Compound  Space group  Theory  Result
trigonal Rb$_3$Nd(BO$_3$)$_2$  P$\bar{3}$m1, #164  r2SCAN  electron mass (in the ab plane) 0.66 m_e; electron mass (along c) 0.41 m_e
rhombohedral Cs$_4$CdP$_2$  R$\bar{3}$m, #166  r2SCAN+rVV10  electron mass (in the ab plane) 0.33 m_e; electron mass (along c) 0.29 m_e
tetragonal CdGaAlS$_4$  I$\bar{4}$, #82  r2SCAN  electron mass (in the ab plane) 0.26 m_e; electron mass (along c) 0.32 m_e
monoclinic Ca$_3$Ag$_2$F$_8$  P2/m, #10  r2SCAN  electron mass (along b) 0.79 m_e; electron mass (along a) 0.84 m_e; electron mass (normal to the ab plane) 3.2 m_e
monoclinic MgNiSi$_2$O$_6$  C2/c, #15  r2SCAN+U  electron mass (along b) 5.3 m_e; electron mass (at 15° from [10−1]) 33 m_e; electron mass (at 20° from [101]) 48 m_e
monoclinic RbCoRuCl$_6$  C2, #5  r2SCAN+U+rVV10  electron mass (along a) 12 m_e
KNaSnF6  Pna21  r2SCAN  electron mass (along a) 0.70 m_e; electron mass (along b) 0.74 m_e; electron mass (along c) 0.75 m_e
orthorhombic NaYbSiO$_4$  Pnma, #62  r2SCAN  electron mass (along b) 21 m_e